First-principles data

According to PBEsol on r2SCAN+rVV10 geometries, perovskite SrTiO3 with 1 Ga for Ti and 1 interstitial H in 4 formula units (lowest arrangement found, stress-free, space group Pm, pseudocubic axes a ≤ b ≤ c) (remark: not checked against measurements) has a ⟨Z*_aa⟩ of Sr of 2.53 e, an average Z*_bb(Sr) of 2.54 e, a site-averaged BEC of Sr along c of 2.58 e, a ⟨Z*_aa⟩ of Ti of 6.58 e, an average Z*_bb(Ti) of 6.47 e and a site-averaged BEC of Ti along c of 5.89 e.

At the PBEsol on r2SCAN+rVV10 geometries level, perovskite SrTiO3 with 1 La for Sr and 1 Al for Ti in 4 formula units (lowest arrangement found, stress-free, space group P2, pseudocubic axes a ≤ b ≤ c) (remark: not checked against measurements) shows a ⟨Z*_aa⟩ of Sr of 2.52 e, an average Z*_bb(Sr) of 2.58 e, a site-averaged BEC of Sr along c of 2.66 e, a ⟨Z*_aa⟩ of La of 4.38 e, an average Z*_bb(La) of 4.11 e and a site-averaged BEC of La along c of 4.33 e.

At the PBEsol on r2SCAN+rVV10 geometries level, Sr2TiO4:Pb (Ruddlesden-Popper structure, 2 Pb in place of Sr per 4 f.u.) (lowest arrangement found, stress-free, space group P-1, the ideal Ruddlesden-Popper cell's axes a ≤ b) (remark: not checked against measurements) shows a ⟨Z*_aa⟩ of Sr of 2.41 e, an average Z*_bb(Sr) of 2.43 e, a site-averaged BEC of Sr along c of 2.83 e, a ⟨Z*_aa⟩ of Pb of 3.31 e, an average Z*_bb(Pb) of 3.06 e and a site-averaged BEC of Pb along c of 3.18 e.

According to PBEsol on r2SCAN+rVV10 geometries, a SrTiO3/LaAlO3 superlattice (perovskite structure, (001) orientation) (P4bm phase, stress-free 3/1 cation-layer sequence, a ≤ b along the pseudocubic axes) (remark: not checked against measurements) has a ⟨Z*_aa⟩ of Sr of 2.53 e, an average Z*_bb(Sr) of 2.53 e, a site-averaged BEC of Sr along c of 2.69 e, a ⟨Z*_aa⟩ of La of 4.34 e, an average Z*_bb(La) of 4.34 e and a site-averaged BEC of La along c of 4.16 e.

At the PBEsol on r2SCAN+rVV10 geometries level, Ruddlesden-Popper Sr2TiO4 ((001) film clamped to the lattice of SrVO3, space group I4/mmm, the ideal Ruddlesden-Popper cell's axes a ≤ b) (remark: not checked against measurements) shows a ⟨Z*_aa⟩ of Sr of 2.40 e, an average Z*_bb(Sr) of 2.40 e, a site-averaged BEC of Sr along c of 2.69 e, a ⟨Z*_aa⟩ of Ti of 7.20 e, an average Z*_bb(Ti) of 7.20 e and a site-averaged BEC of Ti along c of 4.99 e.

At the PBEsol on r2SCAN+rVV10 geometries level, a SrTiO3/BaTiO3 superlattice (perovskite structure, (001) orientation) (1 and 1 cation planes in turn, stress-free, space group Cm, pseudocubic axes a ≤ b) (remark: not checked against measurements) shows a ⟨Z*_aa⟩ of Sr of 2.56 e, an average Z*_bb(Sr) of 2.56 e, a site-averaged BEC of Sr along c of 2.60 e, a ⟨Z*_aa⟩ of Ba of 2.80 e, an average Z*_bb(Ba) of 2.80 e and a site-averaged BEC of Ba along c of 2.75 e.

At the PBEsol on r2SCAN+rVV10 geometries level, perovskite SrHfO3 with 1 La for Sr and 1 N for O in 8 formula units (lowest arrangement found, stress-free, space group Pm, pseudocubic axes a ≤ b ≤ c) (remark: not checked against measurements) shows a ⟨Z*_aa⟩ of Sr of 2.53 e, an average Z*_bb(Sr) of 2.58 e, a site-averaged BEC of Sr along c of 2.49 e, a ⟨Z*_aa⟩ of La of 4.28 e, an average Z*_bb(La) of 3.90 e and a site-averaged BEC of La along c of 3.54 e.

According to PBEsol on r2SCAN+rVV10 geometries, perovskite SrTiO3 with 4 Ca for Sr in 8 formula units (one quasi-random cell, (001) film clamped to the lattice of SrMoO3, space group Pm, pseudocubic axes a ≤ b) (remark: not checked against measurements; for one orientation of the dopants) has a ⟨Z*_aa⟩ of Sr of 2.68 e, an average Z*_bb(Sr) of 2.58 e, a site-averaged BEC of Sr along c of 2.45 e, a ⟨Z*_aa⟩ of Ca of 2.50 e, an average Z*_bb(Ca) of 2.58 e and a site-averaged BEC of Ca along c of 2.54 e.

At the PBEsol on r2SCAN+rVV10 geometries level, SrZrO3 (perovskite) (biaxially strained (001) film, ε = 0%, Pnma structure, pseudocubic axes a_pc ≤ b_pc) (remark: not checked against measurements) shows a ⟨Z*_aa⟩ of Sr of 2.51 e, an average Z*_bb(Sr) of 2.45 e, a site-averaged BEC of Sr along c of 2.51 e, a ⟨Z*_aa⟩ of Zr of 5.94 e, an average Z*_bb(Zr) of 5.94 e and a site-averaged BEC of Zr along c of 5.94 e.

At the PBEsol on r2SCAN+rVV10 geometries level, perovskite SrTiO3 with 1 Zn for Sr in 8 formula units (stress-free, space group Amm2, pseudocubic axes a ≤ b ≤ c) (remark: not checked against measurements) shows a ⟨Z*_aa⟩ of Sr of 2.45 e, an average Z*_bb(Sr) of 2.59 e, a site-averaged BEC of Sr along c of 2.59 e, a ⟨Z*_aa⟩ of Zn of 2.56 e, an average Z*_bb(Zn) of 2.23 e and a site-averaged BEC of Zn along c of 2.23 e.

According to PBEsol on r2SCAN+rVV10 geometries, perovskite-type SrHfO3 co-doped on the Hf sublattice with 1 Ga and 1 Nb per 8 formula units (most stable configuration found, fully relaxed, P-1 symmetry, pseudocubic a ≤ b ≤ c) (remark: not checked against measurements) has a ⟨Z*_aa⟩ of Sr of 2.54 e, an average Z*_bb(Sr) of 2.55 e, a site-averaged BEC of Sr along c of 2.51 e, a ⟨Z*_aa⟩ of Hf of 5.76 e, an average Z*_bb(Hf) of 5.75 e and a site-averaged BEC of Hf along c of 5.73 e.

According to PBEsol on r2SCAN+rVV10 geometries, SrTiO3 (perovskite, 8 f.u. cell, 1 Si in place of Ti) (SG R-3, σ_ij = 0, pseudocubic a ≤ b ≤ c) (remark: not checked against measurements) has a ⟨Z*_aa⟩ of Sr of 2.55 e, an average Z*_bb(Sr) of 2.55 e, a site-averaged BEC of Sr along c of 2.55 e, a ⟨Z*_aa⟩ of Ti of 7.12 e, an average Z*_bb(Ti) of 7.12 e and a site-averaged BEC of Ti along c of 7.12 e.

According to PBEsol on r2SCAN+rVV10 geometries, Al/F co-doped SrHfO3 perovskite (1 Al replacing Hf and 1 F replacing O per 8 f.u.) (lowest-energy config. found, stress = 0, SG P1, pseudocubic a ≤ b ≤ c) (remark: not checked against measurements) has a ⟨Z*_aa⟩ of Sr of 2.52 e, an average Z*_bb(Sr) of 2.53 e, a site-averaged BEC of Sr along c of 2.54 e, a ⟨Z*_aa⟩ of Hf of 5.59 e, an average Z*_bb(Hf) of 5.58 e and a site-averaged BEC of Hf along c of 5.49 e.